TlAgHg2Cl6 (No. 15) | r2SCAN+rVV10 | mercury electric field gradient (V_zz): -44.9 ×10²¹ V/m² | Hg-site field-gradient asymmetry parameter: 0.15
MoFe2Pt9 (No. 123) | r2SCAN+SOC | local orbital moment on Mo for spin quantisation along the c axis: 0.026 μ_B | local orbital moment on Fe for spin quantisation along the c axis: 0.057 μ_B | orbital moment μ_L of Mo for spins parallel to the a axis: 0.017 μ_B | orbital moment μ_L of Fe for spins parallel to the a axis: 0.073 μ_B